Computed values

Task: estimate the EAM (force field) result for ZrTiW (Imma, orthorhombic) (remark: doubtful: it relaxed to a cell whose proportions differ from the given one's by over 8%).
Answer: volume 19 Å³/atom

Q: What does PBEsol give for Y3GeS2 (P-3m1, trigonal)?
A: The resistivity at 300 K is 39 μΩ cm.

Task: estimate the rVV10 result for HfZrS3Te (Cm, monoclinic).
Answer: bulk modulus 32 GPa

Q: What does N12 give for Pd3IrGeSi3 (R3, rhombohedral)?
A: The formation energy is -0.6 eV/atom.

Task: estimate the PBEsol result for Li2LaRhO4 (P2/m, monoclinic) (remark: without LO-TO splitting).
Answer: highest zone-center phonon 594 cm-1

Q: What does PET-MAD-S 1.6 (machine-learned potential) give for Zr4CN3 (R-3m, rhombohedral) (+1.5% shear strain between [0001] and [1-100]) (remark: without LO-TO splitting)?
A: The highest zone-center phonon is 563 cm-1.

Q: What does SCAN+rVV10 give for Y2ScInN4 (Pmmm, orthorhombic)?
A: The electron effective mass is 0.26 m_e.

Q: What does LC-ωPBE give for Sr2ScNbO6 (R-3)?
A: The computed band gap is 10.1 eV.

Q: What does PBEsol give for ScRhPtIn (I-4m2, tetragonal)?
A: The elastic constant C13 is 145.7 GPa, the elastic constant C33 is 229.5 GPa, the elastic constant C44 is 90.77 GPa, the Drude plasma energy (mean over directions) is 4.975 eV, the Drude plasma energy (in the basal plane) is 2.601 eV and the Drude plasma energy (along c) is 7.793 eV.

Q: What does r2SCAN give for SrPbFeTaO6 (F-43m, cubic) (remark: not the ground state)?
A: The density is 8.208 g/cm³, the mean distance to the nearest neighbour is 2.151 Å, the lattice constant a is 7.979 Å and the mean distance from the Ta site to its 6 nearest neighbours is 1.979 Å.

Q: What does r2SCAN+D3(BJ) give for HfS3 (P2_1/m, monoclinic) (+3% uniaxial strain along [010])?
A: The volume is 21 Å³/atom.

Q: What does r2SCAN give for Ti4Pt (R-3m, rhombohedral)?
A: The formation energy is -0.5 eV/atom.